Computed values

CuIr2Zn (space group P4mm, no. 99) by GGA-PBEsol → elastic Debye temperature θ_D 352.3 K
CuNbNi2 (space group P4/mmm, no. 123) by HISS → elastic Debye temperature θ_D 348.1 K
LuO8V2Y (space group I-4m2, no. 119) by HISS → elastic Debye temperature θ_D 474.7 K
AgNiTi4 (space group Cmmm, no. 65) by GGA-PBEsol → elastic Debye temperature θ_D 389.1 K
Cu2GeSSe2 (space group Imm2, no. 44) by GGA-PBEsol → elastic Debye temperature θ_D 284.5 K
AsCuV (space group P4/nmm, no. 129) by N12 → elastic Debye temperature θ_D 289.2 K
GeSSe (space group Cc, no. 9) by GGA-PBEsol → elastic Debye temperature θ_D 198.0 K
AlAs3GaIn2Sb (space group Pmm2, no. 25) by GGA-PBEsol → elastic Debye temperature θ_D 265.1 K